DFT results

Within HSE06-D3(BJ)//r2SCAN+rVV10, the ligand transfer Cl* + CF3COOH → CF3COO* + HCl, which hands CF3COO to a top Hf atom (originally bonded to 4 O and 3 Cl) on chlorinated monoclinic HfO2(-111), with 9.2 Cl per nm² (1.31 nm² cell) (remark: not checked against measurements; a far lower form of the product probably exists; includes the strain of a crowded layer; the product has a lower form) is found to have a ΔE$_{rxn}$ (separated reactants → separated products) of 0.30 eV and a desorption energy of the gaseous reaction product of 0.32 eV.